* WC-type VC, -1% (0001) biaxial strain: DFT-PBEsol cell length a 2.778 Å, lattice parameter c 2.667 Å, crystallographic density D_x 5.865 g/cc, avg. NN distance r_NN 2.086 Å, shortest bond length from C to its first coordination sphere 2.086 Å, maximum first-shell C–neighbour separation r_max 2.086 Å; vs measured: unstrained VC (cubic, Fm-3m): density 5.649 g/cm³
* 1T-TiSe2, at a pressure of 4 GPa: PBE+D3(BJ) cell length a 3.415 Å, lattice parameter c 5.661 Å, crystallographic density D_x 5.978 g/cc, avg. NN distance r_NN 2.516 Å, shortest bond length from Ti to its first coordination sphere 2.516 Å, maximum first-shell Ti–neighbour separation r_max 2.516 Å; vs measured: TiSe2 (CdI2 type, P-3m1) at ambient pressure: a = 3.535 Å; TiSe2 (hexagonal, P-3m1) at ambient pressure: density 5.26 g/cm³
* MnFe2Pd3 (space group P4/mmm): DFT-PBE cell length a 2.775 Å, lattice parameter c 11.11 Å, crystallographic density D_x 9.435 g/cc, avg. NN distance r_NN 2.689 Å, shortest bond length from Mn to its first coordination sphere 2.724 Å, maximum first-shell Mn–neighbour separation r_max 2.775 Å
* La2ScNb (space group Pmm2): DFT (LDA) cell length a 3.143 Å, length of lattice vector b 5.379 Å, lattice parameter c 5.805 Å, crystallographic density D_x 7.034 g/cc, avg. NN distance r_NN 3.128 Å
* CaTi4O8 (space group R-3m): DFT-PBEsol cell length a 5.851 Å, lattice parameter c 16.81 Å, crystallographic density D_x 3.593 g/cc, avg. NN distance r_NN 2.015 Å
* Fe3Pt2Pd3Ni4 (space group P2/m): DFT-PBEsol cell length a 5.263 Å, length of lattice vector b 3.661 Å, lattice parameter c 8.294 Å, crystallographic density D_x 12.13 g/cc, avg. NN distance r_NN 2.556 Å, conventional-cell β 107.8 deg
* Cd2AlIn3O8 (space group R-3m), +1.2% (0001) biaxial strain: DFT-PBE cell length a 6.584 Å, lattice parameter c 15.36 Å, crystallographic density D_x 6.257 g/cc, avg. NN distance r_NN 2.094 Å, shortest bond length from O to its first coordination sphere 2.006 Å, maximum first-shell O–neighbour separation r_max 2.263 Å
* 2H-SiC (space group P63mc), +1% biaxial strain in the (11-20) plane: DFT-PBEsol cell length a 3.102 Å, lattice parameter c 5.108 Å, crystallographic density D_x 3.149 g/cc, avg. NN distance r_NN 1.893 Å, shortest bond length from Si to its first coordination sphere 1.893 Å, maximum first-shell Si–neighbour separation r_max 1.916 Å; vs measured: unstrained SiC (2H wurtzite, P63mc): density 3.2 g/cm³ (single crystal, X-ray density, X-ray diffraction); unstrained SiC (2H, P63mc): a = 3.081, c = 5.037 Å (300 K)
* InGa3O6 (space group Cm), +2.25% uniaxial strain along [010]: DFT-PBE cell length a 12.65 Å, length of lattice vector b 3.249 Å, lattice parameter c 6.005 Å, crystallographic density D_x 5.799 g/cc, avg. NN distance r_NN 1.913 Å, shortest bond length from O to its first coordination sphere 1.844 Å
* GeV2O4 (space group I2_12_12_1): PBE+U cell length a 6.059 Å, length of lattice vector b 8.725 Å, lattice parameter c 12.13 Å
* TlAg3Se2 (space group C2/m), -1.6% (001) biaxial strain: DFT-r2SCAN cell length a 16.23 Å, length of lattice vector b 4.261 Å, lattice parameter c 9.025 Å, crystallographic density D_x 7.990 g/cc, avg. NN distance r_NN 2.755 Å, shortest bond length from Se to its first coordination sphere 2.597 Å
* SnZnSSe, 2D sheet, in-plane uniaxial ε = +2%, ⊥ shortest lattice translation: DFT-PBEsol cell length a 3.903 Å, length of lattice vector b 4.684 Å, avg. NN distance r_NN 2.399 Å, out-of-plane distance between the outermost atoms 2.606 Å, shortest bond length from S to its first coordination sphere 2.278 Å, maximum first-shell S–neighbour separation r_max 2.278 Å
* B1 KF, at a pressure of 8 GPa: DFT-r2SCAN cell length a 5.054 Å, crystallographic density D_x 2.989 g/cc, avg. NN distance r_NN 2.527 Å, shortest bond length from F to its first coordination sphere 2.527 Å, maximum first-shell F–neighbour separation r_max 2.527 Å, relative volume change -14.07 %; vs measured: KF (Fm-3m) at ambient pressure: a = 5.33 Å; KF (cubic, Fm-3m) at ambient pressure: density 2.48 g/cm³ (298 K)
* PbNbCSn (space group P3m1), at a pressure of 2 GPa: DFT-PBE cell length a 3.398 Å, crystallographic density D_x 8.487 g/cc, avg. NN distance r_NN 2.308 Å, relative volume change -4.955 %
* YSc2Ga3N6 (space group P3m1): DFT-PBEsol cell length a 3.152 Å, lattice parameter c 15.09 Å, crystallographic density D_x 6.041 g/cc, avg. NN distance r_NN 2.191 Å
* inverse spinel Mg2TiO4 (space group Imma): DFT-PBE cell length a 5.985 Å, length of lattice vector b 6.018 Å, lattice parameter c 8.541 Å, crystallographic density D_x 3.465 g/cc, avg. NN distance r_NN 1.986 Å; vs measured: Mg2TiO4 (cubic, Fd-3m): density 3520 kg/m³